First-principles data

mBEEF predicts that B1 CdO ((110)-plane biaxial strain: -1.5%) has an energy relative to the unstrained cell of 4.126 meV/atom and a mean in-plane stress, positive in tension of -3.196 GPa. r²SCAN+rVV10+SOC gives Mo2WSe2Te4 (P3m1) ((0001)-plane biaxial strain: +2%) an energy relative to the unstrained cell of 10.32 meV/atom and a mean in-plane stress, positive in tension of 3.255 GPa. SevenNet-l3i5 (machine-learned potential) gives ZrGeO4 (Cmmm) (uniaxial ε_[100] = -2.25%, ε⊥ = 0) an energy relative to the unstrained cell of 7.727 meV/atom and a uniaxial stress, positive in tension of -9.758 GPa. PET-MAD-S 1.6+D3(BJ) (machine-learned potential) predicts that Cd3Zn3SeTe5 (P3m1) (+3% uniaxial strain along [0001]) has an energy relative to the unstrained cell of 6.058 meV/atom and a uniaxial stress, positive in tension of 2.174 GPa. DFT-PBEsol gives 4H-SiC (P6_3mc) (uniaxial ε_[11-20] = +2.4%, ε⊥ = 0) an energy relative to the unstrained cell of 8.685 meV/atom and a uniaxial stress, positive in tension of 11.19 GPa. DFT-r2SCAN gives ordered Ga0.25Al0.75N (P-43m) ((111)-plane biaxial strain: +1.5%) an energy relative to the unstrained cell of 7.085 meV/atom and a mean in-plane stress, positive in tension of 7.181 GPa. MACE-MPA-0 (machine-learned potential) gives Cu2AgSbTe4 (I-42m) ((110)-plane biaxial strain: +1.5%) an energy relative to the unstrained cell of 2.610 meV/atom and a mean in-plane stress, positive in tension of 0.904 GPa. r²SCAN+D3(BJ)-ATM predicts that rock-salt CaO (Fm-3m) (+1.6% biaxial strain in the (111) plane, other dimensions held) has an energy relative to the unstrained cell of 6.159 meV/atom and a mean in-plane stress, positive in tension of 4.375 GPa. PET-MAD-S 1.6 (machine-learned potential) predicts that Ga5InAs3Sb3 (P3m1) ((0001)-plane biaxial strain: +0.8%) has an energy relative to the unstrained cell of 1.295 meV/atom and a mean in-plane stress, positive in tension of 0.956 GPa. PET-OMat-S (machine-learned potential) gives Zn3PI3 (Pm) (uniaxial ε_[100] = -3.6%, ε⊥ = 0) an energy relative to the unstrained cell of 7.441 meV/atom and a uniaxial stress, positive in tension of -2.201 GPa. SevenNet-0 (machine-learned potential) gives NiAuSn (I4/mmm) (-0.75% uniaxial strain along [100]) an energy relative to the unstrained cell of 0.253 meV/atom and a uniaxial stress, positive in tension of -0.611 GPa. DFT-PBEsol gives Mn2La2O3Te2 (I4/mmm) ((100)-plane biaxial strain: -1.6%) an energy relative to the unstrained cell of 3.930 meV/atom and a mean in-plane stress, positive in tension of -2.161 GPa.